Calculated properties

r2SCAN run on cinnabar (HgS) finished: electron mass in the lightest direction = 0.381 mₑ, electron mass in the heaviest direction = 0.771 mₑ, density-of-states mass of the electrons = 0.642 mₑ, electrons' distance to the next band at their edge = 1.90 eV, hole mass in the lightest direction = 1.601 mₑ, hole mass in the heaviest direction = 3.991 mₑ; vs measured: HgS (zinc blende, F-43m): electron mass 0.05 m_e
a calculation of effective masses (r2SCAN on LDA's structure, without spin-orbit coupling) run on Cd2SnSe3 (space group R3m) finished: electron mass in the lightest direction = 0.15 mₑ, electron mass in the heaviest direction = 0.72 mₑ, density-of-states mass of the electrons = 0.24 mₑ, electrons' distance to the next band at their edge = 1.06 eV, electrons' least distance to the next band, among the states near their edge = 0.99 eV, mean hole mass = 0.64 mₑ
r2SCAN+rVV10 run on In4Cd5Ag2Se12 (space group #4) finished: electron mass in the lightest direction = 0.13 mₑ, electron mass in the heaviest direction = 0.16 mₑ, density-of-states mass of the electrons = 0.14 mₑ, electrons' distance to the next band at their edge = 1.09 eV, electrons' least distance to the next band, among the states near their edge = 0.95 eV, distance from the electrons' edge to the other spin's = 0.00 eV
r2SCAN run on BiSCl (space group #62) finished: electron mass in the lightest direction = 0.29 mₑ, electron mass in the heaviest direction = 2.47 mₑ, density-of-states mass of the electrons = 1.48 mₑ, electrons' distance to the next band at their edge = 0.45 eV, electrons' least distance to the next band, among the states near their edge = 0.19 eV, hole mass in the lightest direction = 1.75 mₑ
r2SCAN run on BiTlS2 (space group #160) finished: electron mass in the lightest direction = 0.20 mₑ, electron mass in the heaviest direction = 0.25 mₑ, density-of-states mass of the electrons = 0.20 mₑ, electrons' distance to the next band at their edge = 1.61 eV, electrons' least distance to the next band, among the states near their edge = 1.52 eV, hole mass in the lightest direction = 0.26 mₑ
r2SCAN run on hexagonal ZnLiSb (space group #186) finished: electron mass in the lightest direction = 0.22 mₑ, electron mass in the heaviest direction = 0.78 mₑ, density-of-states mass of the electrons = 0.88 mₑ, electrons' distance to the next band at their edge = 0.49 eV, electrons' least distance to the next band, among the states near their edge = 0.16 eV, hole mass in the lightest direction = 0.10 mₑ